Simulation summary

full-Heusler SnZrCo2 by r2SCAN meta-GGA -> density 8.87 g/cm³, energy above competing phases -39 meV/atom, cohesive energy 4.97 eV/atom, states at Fermi level 0.19 per eV per atom [experiment: density = 8.99 g/cm³ (AlCu2Mn type, X-ray density)]